Calculated properties

With HSE06 on r2SCAN geometries, we obtain for a Zn atom (bonded to 4 O; 3.26 Å from the defect) at an O vacancy holding two H (charge 0; as two H on metals; the missing O was bonded to 3 In and 1 Zn; nearest metals Zn at 1.9 Å, In at 2.1 Å, In at 2.2 Å, In at 2.8 Å and In at 3.0 Å) in amorphous In-Zn-O with In:Zn = 1:1 (remark: such values missed their lab check; a learned potential made the glass) a zinc-67 quadrupolar coupling C_Q of 26.8 MHz.

Calculations on a Zn atom (bonded to 4 O; 2.51 Å from the defect) at interstitial H (charge -1; as a hydroxyl; nearest metals Zn at 2.4 Å, Zn at 2.5 Å, In at 2.7 Å, In at 3.0 Å and Zn at 3.1 Å) in amorphous InGaZnO_x (In/Ga/Zn molar ratio 5/1/3) with DFT (r2SCAN) (remark: such values missed their lab check; a learned potential made the glass; it may ionize in a larger cell; metals trap two of the electrons, and in HSE06 such forms are almost never as stable as charge +1) yield a zinc-67 quadrupolar coupling C_Q of 25.1 MHz and an EFG asymmetry parameter η of 0.09.

Calculations on a Zn atom (bonded to 4 O; to 5 O without the defect; 2.33 Å from the defect) at an O vacancy (charge +2; the missing O was bonded to 1 Ga and 3 Zn; nearest metals Zn at 2.3 Å, Zn at 2.8 Å, Zn at 3.3 Å, Zn at 3.3 Å and Zn at 3.6 Å) in amorphous Ga-Zn-O with Ga:Zn = 1:2 with LAK on r2SCAN geometries (remark: such values missed their lab check; a learned potential made the glass; includes a lasting rearrangement of the glass) yield a zinc-67 quadrupolar coupling C_Q of 34.0 MHz.

With LAK on r2SCAN geometries, we obtain for a Zn atom (neighbours O at 1.91, 1.91 and 2.09 Å; H at 1.64 Å; nearest metal Zn at 3.05 Å; 1.64 Å from the defect) at interstitial H (charge -1; as H on metal; nearest metals Zn at 1.6 Å, In at 1.9 Å, In at 2.8 Å, Ga at 3.1 Å and In at 3.4 Å) in amorphous In-Ga-Zn oxide (In:Ga:Zn = 3:2:1) (remark: such values missed their lab check; a learned potential made the glass; usually not the lowest form at this charge; includes a lasting rearrangement of the glass) a zinc-67 quadrupolar coupling C_Q of 22.9 MHz and an EFG asymmetry parameter η of 0.61.

Calculations on a Zn atom (bonded to 4 O and 1 H; to 5 O without the defect; 2.16 Å from the defect) at an O vacancy holding one H (charge +1; as H on metal; the missing O was bonded to 1 In and 3 Zn; nearest metals In at 1.8 Å, Zn at 2.1 Å, Zn at 2.2 Å, Zn at 2.2 Å and In at 3.3 Å) in amorphous In-Zn-O with In:Zn = 1:3 with DFT (r2SCAN) (remark: such values missed their lab check; a learned potential made the glass) yield a zinc-67 quadrupolar coupling C_Q of -18.1 MHz and an EFG asymmetry parameter η of 0.67.

With LAK on r2SCAN geometries, we obtain for a Zn atom (bonded to 4 O; to 3 O without the defect; 3.68 Å from the defect) at an O vacancy holding two H (charge 0; as two H on metals; the missing O was bonded to 3 In and 1 Zn; nearest metals In at 2.1 Å, In at 2.1 Å, Zn at 2.3 Å, In at 2.5 Å and Zn at 2.9 Å) in amorphous InGaZnO_x (In/Ga/Zn molar ratio 3/1/1) (remark: such values missed their lab check; a learned potential made the glass) a zinc-67 quadrupolar coupling C_Q of 39.4 MHz.

Calculations on a Zn atom (bonded to 4 O; 3.82 Å from the defect) at interstitial H (charge -1; as H on metal; nearest metals Ga at 1.6 Å, Zn at 1.9 Å, Zn at 3.1 Å, In at 3.2 Å and In at 3.3 Å) in amorphous In-Ga-Zn oxide (In:Ga:Zn = 2:1:3) with LAK on r2SCAN geometries (remark: such values missed their lab check; a learned potential made the glass; usually not the lowest form at this charge; includes a lasting rearrangement of the glass) yield a zinc-67 quadrupolar coupling C_Q of 31.2 MHz.

Calculations on a Zn atom (bonded to 3 O; to 4 O without the defect; 1.58 Å from the defect) at an O vacancy (charge 0; the missing O was bonded to 1 In and 3 Zn; nearest metals Zn at 1.5 Å, Zn at 1.6 Å, Zn at 1.6 Å, In at 2.4 Å and Zn at 3.6 Å) in amorphous InGaZnO_x (In/Ga/Zn molar ratio 1/1/4) with HSE06 on r2SCAN geometries (remark: such values missed their lab check; a learned potential made the glass) yield a zinc-67 quadrupolar coupling C_Q of -17.5 MHz.

Calculations on a Zn atom (bonded to 5 O; 3.75 Å from the defect) at an O vacancy (charge +2; the missing O was bonded to 3 Ga and 1 Zn; nearest metals Ga at 2.4 Å, Ga at 2.4 Å, Ga at 2.5 Å, Zn at 2.7 Å and Zn at 3.0 Å) in amorphous Ga-Zn-O with Ga:Zn = 2:1 with HSE06 on r2SCAN geometries (remark: such values missed their lab check; a learned potential made the glass; includes a lasting rearrangement of the glass; the sign means little, as η is near 1) yield a zinc-67 quadrupolar coupling C_Q of -24.6 MHz.

Calculations on a Zn atom (bonded to 4 O; 3.85 Å from the defect) at interstitial H (charge +1; as a hydroxyl; nearest metals Zn at 2.4 Å, Zn at 2.4 Å, Zn at 2.5 Å, Zn at 2.5 Å and Zn at 2.7 Å) in amorphous Ga-Zn-O with Ga:Zn = 1:5 with HSE06 on r2SCAN geometries (remark: such values missed their lab check; a learned potential made the glass) yield a zinc-67 quadrupolar coupling C_Q of -6.9 MHz.

With DFT (r2SCAN), we obtain for a Zn atom (bonded to 4 O; 3.91 Å from the defect) at an O vacancy holding one H (charge -1; as H on metal; the missing O was bonded to 1 In, 1 Ga and 2 Zn; nearest metals Ga at 1.7 Å, Zn at 1.9 Å, In at 2.1 Å, Zn at 2.2 Å and Zn at 3.4 Å) in a-InGaZnO$_4$ obtained at a quenching rate of 270 K ps⁻¹ (remark: such values missed their lab check; a learned potential made the glass; metals trap two of the electrons, and in HSE06 such forms are almost never as stable as charge +1; the sign means little, as η is near 1) a zinc-67 quadrupolar coupling C_Q of 24.3 MHz and an EFG asymmetry parameter η of 0.96.

Calculations on a Zn atom (bonded to 4 O; 3.34 Å from the defect) at an O vacancy (charge +2; the missing O was bonded to 3 In; nearest metals In at 2.1 Å, In at 2.3 Å, In at 2.4 Å, In at 3.0 Å and In at 3.2 Å) in amorphous In-Ga-Zn oxide (In:Ga:Zn = 5:1:6) with DFT (r2SCAN) (remark: such values missed their lab check; a learned potential made the glass) yield a zinc-67 quadrupolar coupling C_Q of -27.2 MHz and an EFG asymmetry parameter η of 0.58.

With DFT (r2SCAN), we obtain for a Zn atom (bonded to 4 O; 3.01 Å from the defect) at an O vacancy (charge +2; the missing O was bonded to 1 In and 3 Zn; nearest metals Zn at 2.3 Å, In at 2.4 Å, Zn at 2.8 Å, Zn at 2.9 Å and Zn at 3.0 Å) in amorphous In-Zn oxide (In:Zn = 1:2) (remark: such values missed their lab check; a learned potential made the glass) a zinc-67 quadrupolar coupling C_Q of -18.1 MHz and an EFG asymmetry parameter η of 0.65.

With DFT (r2SCAN), we obtain for a Zn atom (bonded to 5 O; 3.90 Å from the defect) at an O vacancy (charge 0; the missing O was bonded to 1 In and 2 Ga; nearest metals Ga at 1.8 Å, In at 1.8 Å, Ga at 2.8 Å, Ga at 3.3 Å and Zn at 3.3 Å) in amorphous In-Ga-Zn oxide (In:Ga:Zn = 1:3:2) (remark: such values missed their lab check; a learned potential made the glass) a zinc-67 quadrupolar coupling C_Q of 8.1 MHz and an EFG asymmetry parameter η of 0.57.

Calculations on a Zn atom (bonded to 4 O at 1.92 to 2.06 Å) in amorphous InGaZnO_x (In/Ga/Zn molar ratio 1/1/2) (pristine structure from quench run 8) with LAK on r2SCAN geometries (remark: such values missed their lab check; a learned potential made the glass) yield a zinc-67 quadrupolar coupling C_Q of 15.2 MHz.

With LAK on r2SCAN geometries, we obtain for a Zn atom (bonded to 4 O; 3.02 Å from the defect) at interstitial H (charge -1; as H on metal; nearest metals Zn at 1.6 Å, Ga at 2.1 Å, Ga at 2.4 Å, Zn at 3.0 Å and Zn at 3.1 Å) in amorphous Ga-Zn-O with Ga:Zn = 1:1 (remark: such values missed their lab check; a learned potential made the glass; usually not the lowest form at this charge) a zinc-67 quadrupolar coupling C_Q of 25.5 MHz.